When CaYHf8C3N7 (P2/m) is calculated with r²SCAN, the net magnetic moment is 0.00 μB/atom.
When tetragonal ZnV7O16 (zinc vanadium oxide) (#81) is calculated with r2SCAN+U (remark: the magnetic order is undecided), the net magnetic moment is 0.21 μB/atom.
We ran r²SCAN on orthorhombic Co2Fe39WSi12As4 (#35) (remark: the magnetic order is undecided) and found that its net magnetic moment is 1.56 μB/atom.
When monoclinic Al2ZnCuGeSi2BN8 (#7) is calculated with HSE, the net magnetic moment is 0.00 μB/atom.